DFT results

Compound	Space group	Functional	Mean nearest-neighbour (NN) distance of molybdenum for a coordination number of 12 [Å]
Ta2NbMoCo12	Imm2	PBE	2.563